Computed values

LDA + Kubo-Greenwood on PBEsol geometries run on Ru2Al3 in I4/mmm, anti-site disordering, long-range order parameter S = 0.90, with 1 fully ordered and 0 fully disordered, static lattice, directionally averaged (remark: not checked against measurements; run without spin, though such a defect may be magnetic) finished: residual electrical resistivity = 200 uOhm cm
PBEsol + Kubo-Greenwood run on RhSi in Pnma, randomly placed Rh vacancies, 3.0 per 100 lattice sites, or 6% of the Rh sites, atoms at rest, averaged over directions (remark: not checked against measurements; the host has few or slow carriers, so it may be off severalfold) finished: residual electrical resistivity = 236 uOhm cm, specific residual resistivity of the defects ρ0/c = 79 μΩ cm per % of sites
LDA + Kubo-Greenwood on PBEsol geometries run on TaN (tantalum(III) nitride) in P-6m2, random vacancies on the Ta sublattice, 5.9 defects per 100 lattice sites, i.e. 12% of the Ta sublattice, static lattice, directionally averaged (remark: not checked against measurements; unreliable and perhaps mostly an artifact, as the method gives even the perfect crystal a sizable resistivity; the host has few or slow carriers, so it may be off severalfold) finished: residual electrical resistivity = 519 uOhm cm, specific residual resistivity of the defects ρ0/c = 88 μΩ cm per % of sites
PBEsol + Kubo-Greenwood run on Al (aluminium) in Fm-3m, B atoms dispersed at random in the lattice interstices, N_defects/N_sites = 5.8/100, static ions, directional average (remark: not checked against measurements) finished: residual electrical resistivity = 14.1 uOhm cm, specific residual resistivity of the defects ρ0/c = 2.4 μΩ cm per % of sites
PBEsol + Kubo-Greenwood run on a-Ir80N20, quenched from the melt, no thermal motion (remark: the same calculation in r2SCAN missed its lab check on glasses; some light atoms bonded to each other; a learned potential made the glass) finished: residual electrical resistivity = 117 uOhm cm
LDA + Kubo-Greenwood on PBEsol geometries run on TiC in Fm-3m, randomly placed N atoms on C sites, 5.8 per 100 lattice sites, or 12% of the C sites, atoms at rest, averaged over directions (remark: not checked against measurements; over 15% unsure, as the sampled cells differ; the extrapolation to zero broadening is over 20% unsure; unreliable and perhaps mostly an artifact, as the method gives even the perfect crystal a sizable resistivity) finished: residual electrical resistivity = 16.6 uOhm cm, specific residual resistivity of the defects ρ0/c = 2.9 μΩ cm per % of sites
r²SCAN + Kubo-Greenwood on PBEsol geometries run on a-Ti54C36N10, quenched from the melt, no thermal motion (remark: this method missed its lab check on glasses; some light atoms bonded to each other; a learned potential made the glass) finished: residual electrical resistivity = 246 uOhm cm
PBEsol + Kubo-Greenwood run on HfN (hafnium(III) nitride) in Fm-3m, hydrogen atoms randomly occupying nitrogen lattice sites, 2.9 defects per 100 lattice sites, i.e. 6% of the N sublattice, static lattice, directionally averaged (remark: not checked against measurements) finished: residual electrical resistivity = 29.1 uOhm cm, specific residual resistivity of the defects ρ0/c = 10 μΩ cm per % of sites